{"formula": "Ba3NPo", "sg": "Pm-3m", "xc": "r2SCAN+rVV10", "remark": "metallic, and in good metals electrons carry most of the heat", "Debye sound velocity [km s⁻¹]": 2.08, "longitudinal sound velocity along the fastest direction [km s⁻¹]": 3.40, "minimum acoustic velocity v_min over all propagation directions [km s⁻¹]": 1.75, "longitudinal acoustic impedance of the polycrystalline aggregate [MRayl]": 20.5, "minimum lattice thermal conductivity at 300 K (Cahill model) [W/(m·K)]": 0.37}